Simulation summary

When a short-circuited Ru(0001)/wurtzite Al0.67Sc0.33N(0001)/Ru(0001) capacitor (8 cation planes thick, ordered alloy with zigzag chains of the rarer cation, hcp Ru strained to fit the film, abrupt single-domain model, with 1 N added for each outermost cation at its top interface, polarized away from the top interface) is calculated with PBEsol with a finer k-mesh on r²SCAN+rVV10 geometries (remark: not checked against measurements; includes any change in the interface's reconstruction), the formation energy with respect to the stoichiometric interface and N2 at 0 K, without corrections is 0.45 eV per N added.